NdNi4In (F-43m): calculated and measured properties

Lattice constant a: lab: 7.118 Å (MgCu4Sn type) | calculated: GGA-PBEsol 6.992 Å